Task: estimate the PBEsol + dilute-defect thermodynamics result for a vacant Al site in PdAl [P2₁3] (remark: the same calculation in r2SCAN missed its lab check on diffusion in compounds).
Answer: effective defect formation energy E_f,eff from the local Arrhenius slope of concentration at 300 °C, stoichiometric compound 1.95 eV, effective defect formation energy E_f,eff from the local Arrhenius slope of concentration at 300 °C, off-stoichiometric with 0.2 at.% excess Al 2.75 eV and effective defect formation energy E_f,eff from the local Arrhenius slope of concentration at 300 °C, off-stoichiometric with 0.2 at.% excess Pd 1.16 eV

Q: What does r²SCAN + dilute-defect thermodynamics give for a vacant Si site in dinickel silicide (Ni₂Si) [Pnma] (remark: this method missed its lab check on diffusion in compounds)?
A: The effective defect formation energy E_f,eff from the local Arrhenius slope of concentration at 300 °C, stoichiometric compound is 0.97 eV, the effective defect formation energy E_f,eff from the local Arrhenius slope of concentration at 300 °C, off-stoichiometric with 0.2 at.% excess Ni is 0.39 eV and the effective defect formation energy E_f,eff from the local Arrhenius slope of concentration at 300 °C, off-stoichiometric with 0.2 at.% excess Si is 2.71 eV.

Task: estimate the PBEsol + dilute-defect thermodynamics result for Lu on Si's site paired with interstitial Si in LuSi [Cmcm] (lowest such form found) (remark: not checked against measurements).
Answer: effective defect formation energy E_f,eff from the local Arrhenius slope of concentration at 300 °C, stoichiometric compound 6.39 eV, effective defect formation energy E_f,eff from the local Arrhenius slope of concentration at 300 °C, off-stoichiometric with 0.2 at.% excess Lu 4.11 eV and effective defect formation energy E_f,eff from the local Arrhenius slope of concentration at 300 °C, off-stoichiometric with 0.2 at.% excess Si 7.66 eV

Q: What does r²SCAN + dilute-defect thermodynamics give for the Si self-interstitial in tantalum disilicide (TaSi₂) [P6₂22] (interstitial void site, not a split interstitial, lowest-energy configuration found) (remark: not checked against measurements)?
A: The effective defect formation energy E_f,eff from the local Arrhenius slope of concentration at 300 °C, stoichiometric compound is 4.09 eV, the effective defect formation energy E_f,eff from the local Arrhenius slope of concentration at 300 °C, off-stoichiometric with 0.2 at.% excess Si is 3.09 eV and the effective defect formation energy E_f,eff from the local Arrhenius slope of concentration at 300 °C, off-stoichiometric with 0.2 at.% excess Ta is 5.22 eV.

Q: What does RPBE + dilute-defect thermodynamics give for Si vacancy in RhSi [P213] (remark: the same calculation in r2SCAN missed its lab check on diffusion in compounds)?
A: The effective defect formation energy E_f,eff from the local Arrhenius slope of concentration at 300 °C, stoichiometric compound is 1.02 eV, the effective defect formation energy E_f,eff from the local Arrhenius slope of concentration at 300 °C, off-stoichiometric with 0.2 at.% excess Rh is 0.01 eV and the effective defect formation energy E_f,eff from the local Arrhenius slope of concentration at 300 °C, off-stoichiometric with 0.2 at.% excess Si is 2.04 eV.

Q: What does PBEsol + dilute-defect thermodynamics give for Al_Ni–Ni_i defect pair in Al₃Ni [Pnma] (most stable configuration found) (remark: not checked against measurements)?
A: The effective defect formation energy E_f,eff from the local Arrhenius slope of concentration at 300 °C, stoichiometric compound is 2.00 eV, the effective defect formation energy E_f,eff from the local Arrhenius slope of concentration at 300 °C, off-stoichiometric with 0.2 at.% excess Al is 1.65 eV and the effective defect formation energy E_f,eff from the local Arrhenius slope of concentration at 300 °C, off-stoichiometric with 0.2 at.% excess Ni is 2.27 eV.

Task: estimate the PBEsol + dilute-defect thermodynamics result for Mo_Si–Si_i defect pair in pentamolybdenum trisilicide (Mo₅Si₃) [I4/mcm] (most stable configuration found) (remark: not checked against measurements).
Answer: effective defect formation energy E_f,eff from the local Arrhenius slope of concentration at 300 °C, stoichiometric compound 5.59 eV, effective defect formation energy E_f,eff from the local Arrhenius slope of concentration at 300 °C, off-stoichiometric with 0.2 at.% excess Mo 5.10 eV and effective defect formation energy E_f,eff from the local Arrhenius slope of concentration at 300 °C, off-stoichiometric with 0.2 at.% excess Si 6.11 eV

Task: estimate the PBEsol + dilute-defect thermodynamics result for the Hf self-interstitial in HfAl [Cmcm] (interstitial void site, not a split interstitial, lowest-energy configuration found) (remark: not checked against measurements).
Answer: effective defect formation energy E_f,eff from the local Arrhenius slope of concentration at 300 °C, stoichiometric compound 3.94 eV, effective defect formation energy E_f,eff from the local Arrhenius slope of concentration at 300 °C, off-stoichiometric with 0.2 at.% excess Al 4.52 eV and effective defect formation energy E_f,eff from the local Arrhenius slope of concentration at 300 °C, off-stoichiometric with 0.2 at.% excess Hf 3.35 eV

Task: estimate the RPBE + dilute-defect thermodynamics result for the Al self-interstitial in copper dialuminide (CuAl₂) [I4/mcm] (interstitial void site, not a split interstitial, lowest-energy configuration found) (remark: not checked against measurements).
Answer: effective defect formation energy E_f,eff from the local Arrhenius slope of concentration at 300 °C, stoichiometric compound 1.82 eV, effective defect formation energy E_f,eff from the local Arrhenius slope of concentration at 300 °C, off-stoichiometric with 0.2 at.% excess Al 1.63 eV and effective defect formation energy E_f,eff from the local Arrhenius slope of concentration at 300 °C, off-stoichiometric with 0.2 at.% excess Cu 2.01 eV

Q: What does r²SCAN + dilute-defect thermodynamics give for a vacant Al site in Pt₂Al₃ [P3̄m1] (2-fold Wyckoff position with site symmetry 3m.) (remark: this method missed its lab check on diffusion in compounds)?
A: The effective defect formation energy E_f,eff from the local Arrhenius slope of concentration at 300 °C, stoichiometric compound is 2.16 eV, the effective defect formation energy E_f,eff from the local Arrhenius slope of concentration at 300 °C, off-stoichiometric with 0.2 at.% excess Al is 2.90 eV and the effective defect formation energy E_f,eff from the local Arrhenius slope of concentration at 300 °C, off-stoichiometric with 0.2 at.% excess Pt is 1.17 eV.

Task: estimate the r²SCAN + dilute-defect thermodynamics result for Sc_Al–Al_i defect pair in ScAl [Pm3̄m] (most stable configuration found) (remark: not checked against measurements).
Answer: effective defect formation energy E_f,eff from the local Arrhenius slope of concentration at 300 °C, stoichiometric compound 3.85 eV, effective defect formation energy E_f,eff from the local Arrhenius slope of concentration at 300 °C, off-stoichiometric with 0.2 at.% excess Al 4.42 eV and effective defect formation energy E_f,eff from the local Arrhenius slope of concentration at 300 °C, off-stoichiometric with 0.2 at.% excess Sc 3.44 eV

Q: What does PBEsol + dilute-defect thermodynamics give for Al vacancy in CuAl [C2/m] (site of multiplicity 2 and symmetry 2/m, cell with β = 125°) (remark: the same calculation in r2SCAN missed its lab check on diffusion in compounds)?
A: The effective defect formation energy E_f,eff from the local Arrhenius slope of concentration at 300 °C, stoichiometric compound is 1.02 eV, the effective defect formation energy E_f,eff from the local Arrhenius slope of concentration at 300 °C, off-stoichiometric with 0.2 at.% excess Al is 1.31 eV and the effective defect formation energy E_f,eff from the local Arrhenius slope of concentration at 300 °C, off-stoichiometric with 0.2 at.% excess Cu is 0.82 eV.